Crystal  Symmetry  System  Functional  Computed band gap [eV]  observed
LaNi2SnSi  I4mm, tetragonal  (100) surface, 8.5 Å thick film  DFT (LDA)  0.00  -
alpha-quartz SiO2  P3221, trigonal  (0001) surface, 9.1 Å thick film  HSE06@PBE  5.62  bulk SiO2 (quartz, P3121): band gap = 9.0 eV (approximate)